compound, space group, system, functional, remark, total spin magnetic moment of the cell [μ_B], largest atomic spin magnetic moment [μ_B]
Pb2CaSrTe4, "P2/m, no. 10", "Al replacing Pb (Al_Pb) (site 1 of 2), 1 out of 8", vdW-DF, "doubtful: the moment doesn't fit the electron count, so bands are partly filled on this k-mesh", 0.734, 0.265
cubic SrTiO3, Pm-3m, "As substituting for O, 1 in 24", SCAN+rVV10, -, 1, 0.354
Na2MgH4Se2O10, P-1, "Cd substituting for Na, 1 in 4", PBEsol, -, 1, 0.334
AuKTe, "P63/mmc, no. 194", "As replacing Te (As_Te), 1 out of 8", r2SCAN, doubtful, 0.218, 0.024
cubic perovskite MnTlCl3, "Pm-3m, no. 221", "O replacing Cl (O_Cl), 1 out of 18", r2SCAN, -, 1, 4.454
Pt4VSSe9, "P3m1, no. 156", "neutral vacancy on the Pt sublattice (v_Pt) (site 2 of 4), 45-atom simulation cell", HSE06+D3(BJ), "doubtful: differences from other cells or methods may come from unequal k-meshes, smearings or other settings", 6.695, 1.919
Fe3O4, "I41/amd, no. 141", "Sn replacing Fe (Sn_Fe) (4-fold site), 1 out of 12", HISS, -, 50, 4.223
SnHgCu2Te4, "I-42m, no. 121", "Mn replacing Cu (Mn_Cu), 1 out of 8", PBEsol+U, "doubtful: the moment doesn't fit the electron count, so bands are partly filled on this k-mesh", 4.998, 4.507